Simulation summary

DD-PBE0 on HSE06 geometries predicts that Fe_In in bixbyite indium oxide in Ia3̄ (charge +2, spin 3/2, on the In site with 6 O at a mean 2.18 Å, about S6 symmetry, nucleus: Fe with 6 O at 1.91 Å, part of the defect and with the most spin) (remark: transition-metal guests' couplings missed their lab check; the orbital term is left out, and may be large) has an isotropic ⁵⁷Fe hyperfine coupling a of -14.5 MHz and an axial ⁵⁷Fe hyperfine coupling b (A∥ = a + 2b) of 0.53 MHz.